| formula | symmetry | functional | result |
|---|---|---|---|
| IrMo2Al | #123 | PET-OMat-S (machine-learned potential) | volume per atom 15.1 Å^3/atom |
| Mg2AuAg | #225 | DFT (r2SCAN) | softest optical mode frequency at q = 0 (negative if unstable) 77.97 cm⁻¹ |